Within DFT-PBE, Ba₃Ti₂SnO₉ (space group Amm2) (ε_[001] = +0.8%, uniaxial) (remark: doubtful) is found to have a hole mass (harmonic mean over directions) of 1.372 m_e. Within DFT-PBE, ZrW5N6 (space group P-31m) (-0.5% uniaxial strain along [1-100]) is found to have a density of states within about 0.4 eV of the Fermi level of 0.433 states/eV per atom, an energy relative to the unstrained cell of 0.337 meV/atom and a uniaxial stress, positive in tension of -1.990 GPa. Experimentally, TiFeO3 (R-3) has a formation enthalpy of -2.5022 eV/atom (298 K). Within DFT-PBE, ilmenite TiFeO₃ is found to have a formation energy of -2.22 eV per atom. Within GFN1-xTB (tight binding), B₂NP (space group P6̄m2) (pressurized to 1.5 GPa) (remark: doubtful: it relaxed to a cell whose proportions differ from the given one's by over 8%) is found to have a hole mass (harmonic mean over directions) of 0.206 m_e.